Simulation summary

One CH4 molecule in phosphosilicate glass (P/Si molar ratio 0.125, simulated as Si32P4O74) (lowest-energy site in one cell, centered 2.77 Å from the nearest atom of the pristine glass, shortest contact H–O 2.48 Å) was studied in r²SCAN on r²SCAN+rVV10 geometries (remark: not checked against measurements; the glass is a bond-switching model), where its solution energy (from the free gas, negative if bound) equals 0.17 eV.
N trapped at a vacancy of Ti in TiSi2 (Fddd) (N next to 2 Si, including the vacancy's formation, N taken from N2 gas, removed Ti referred to the pure element) was studied in RPBE on rescaled r²SCAN geometries (remark: not checked against measurements), where its solution energy (without zero-point energy) equals 4.22 eV and its solution energy (with zero-point energy from r2SCAN) equals 4.24 eV.